Task: estimate the r2SCAN result for S on As's site next to a vacancy of Ga in zinc-blende GaAs in F-43m (net spin 1 μB at charge -1 and 0 μB at charge -2) (remark: such values missed their lab check).
Answer: relaxation energy (charge -1, from the geometry of charge -2) 0.09 eV, Huang Rhys factor (charge -1, from the geometry of charge -2) 6.6, effective phonon energy (charge -1, along the -1/-2 configuration coordinate) 12 meV, relaxation energy (charge -2, from the geometry of charge -1) 0.12 eV, Huang Rhys factor (charge -2, from the geometry of charge -1) 8.1 and effective phonon energy (charge -2, along the -1/-2 configuration coordinate) 13 meV